Ag1 Cu2 P1 Se4(001) surface [I-42m] by r²SCAN (remark: may be polar) -> specific surface energy 0.64 J m-2
ordered Mg<sub>0.4</sub>Cd<sub>0.2</sub>Zn<sub>0.4</sub>Te(001) surface [I-4m2] by r2SCAN+rVV10 (remark: may be polar) -> specific surface energy 1.38 J m-2